First-principles data

| Compound | System | Method | Remark | Result |
|---|---|---|---|---|
| non-crystalline In–Ga–Zn oxide with [In]:[Ga]:[Zn] = 1:1:4 | Ga atom (bonded to 4 O; 3.15 Å from the defect) at interstitial H (charge -1; as H on metal; nearest metals Zn at 1.6 Å, Zn at 1.8 Å, Zn at 2.7 Å, Zn at 3.0 Å and Ga at 3.1 Å) | r²SCAN | such values missed their lab check; a learned potential made the glass; usually not the lowest form at this charge | ⁷¹Ga quadrupolar coupling constant C_Q -10.7 MHz; electric field gradient asymmetry parameter 0.81 |
| amorphous In-Ga oxide (In:Ga = 1:2) | Ga atom (bonded to 6 O; 3.80 Å from the defect) at interstitial H (charge -1; as a hydroxyl; nearest metals Ga at 2.3 Å, Ga at 2.5 Å, Ga at 2.5 Å, Ga at 2.6 Å and In at 3.0 Å) | LAK on r2SCAN geometries | such values missed their lab check; a learned potential made the glass; metals trap two of the electrons, and in HSE06 such forms are almost never as stable as charge +1; includes a lasting rearrangement of the glass | ⁷¹Ga quadrupolar coupling constant C_Q -11.0 MHz |
| amorphous indium gallium oxide with an atomic In:Ga ratio of 1:5 | Ga atom (bonded to 5 O; 3.73 Å from the defect) at an O vacancy holding one H (charge -1; as H on metal; the missing O was bonded to 3 Ga; nearest metals Ga at 1.8 Å, Ga at 1.8 Å, Ga at 2.0 Å, Ga at 3.3 Å and Ga at 3.6 Å) | LAK on r2SCAN geometries | such values missed their lab check; a learned potential made the glass; metals trap two of the electrons, and in HSE06 such forms are almost never as stable as charge +1 | ⁷¹Ga quadrupolar coupling constant C_Q 16.9 MHz |
| non-crystalline In–Ga–Zn oxide with [In]:[Ga]:[Zn] = 3:2:1 | Ga atom (bonded to 5 O at 1.86 to 2.05 Å), undefected host, quenched structure no. 7 | HSE06 on r2SCAN geometries | such values missed their lab check; a learned potential made the glass; the sign means little, as η is near 1 | ⁷¹Ga quadrupolar coupling constant C_Q -13.8 MHz |
| amorphous In-Ga-Zn oxide (In:Ga:Zn = 3:1:1) | Ga atom (bonded to 5 O at 1.86 to 2.05 Å), defect-free, quenched sample 5 | HSE06 on r2SCAN geometries | such values missed their lab check; a learned potential made the glass | ⁷¹Ga quadrupolar coupling constant C_Q -6.9 MHz |
| non-crystalline In–Ga–Zn oxide with [In]:[Ga]:[Zn] = 2:1:3 | Ga atom (bonded to 5 O; to 4 O without the defect; 3.83 Å from the defect) at interstitial H (charge -1; as H on metal; nearest metals Zn at 1.6 Å, Zn at 1.7 Å, Zn at 2.8 Å, Zn at 2.8 Å and Ga at 3.0 Å) | LAK on r2SCAN geometries | such values missed their lab check; a learned potential made the glass; usually not the lowest form at this charge | ⁷¹Ga quadrupolar coupling constant C_Q 14.6 MHz |
| non-crystalline In–Ga–Zn oxide with [In]:[Ga]:[Zn] = 1:4:1 | Ga atom (with a share of the trapped electrons; neighbours O at 1.83, 1.86 and 1.96 Å; nearest metal In at 2.62 Å; 3.91 Å from the defect) at interstitial H (charge -1; as a hydroxyl; nearest metals Zn at 2.4 Å, Ga at 2.4 Å, Ga at 2.4 Å, Ga at 2.5 Å and Ga at 2.7 Å) | HSE06 on r2SCAN geometries | such values missed their lab check; a learned potential made the glass; metals trap two of the electrons, and in HSE06 such forms are almost never as stable as charge +1; includes a lasting rearrangement of the glass | ⁷¹Ga quadrupolar coupling constant C_Q 22.3 MHz; electric field gradient asymmetry parameter 0.58 |
| non-crystalline In–Ga–Zn oxide with [In]:[Ga]:[Zn] = 1:3:2 | Ga atom (neighbours O at 1.83, 1.83, 1.85 and 1.95 Å; nearest metal Ga at 2.95 Å; 2.27 Å from the defect) at interstitial H (charge +1; as a hydroxyl; nearest metals Ga at 2.3 Å, Zn at 2.4 Å, Zn at 2.5 Å, Zn at 2.7 Å and Ga at 2.9 Å) | r²SCAN | such values missed their lab check; a learned potential made the glass; includes a lasting rearrangement of the glass | ⁷¹Ga quadrupolar coupling constant C_Q 26.0 MHz; electric field gradient asymmetry parameter 0.48 |